Computed values

Within PBEsol, wurtzite GaN with Ca on 8.33% of the cation sites and Hf on 8.33% of the cation sites ((0001) film at +2% biaxial strain, one quasi-random Ga40Ca4Hf4N48 cell, uniform polarization reversal through the layered hexagonal structure) (remark: the same calculation in r2SCAN+rVV10 missed its lab check; real films switch at far lower fields) is found to have an intrinsic coercive field from the path's steepest slope (forward) of 26.6 MV/cm and an intrinsic coercive field from the path's steepest slope (backward) of 25.7 MV/cm.